DFT results

Calculations on V2TaNbO8 (P-4m2) (1/1 SL) with PBE (remark: doubtful: it includes the strain energy of another functional's geometry) yield a ΔH_f of -2.54 eV/atom.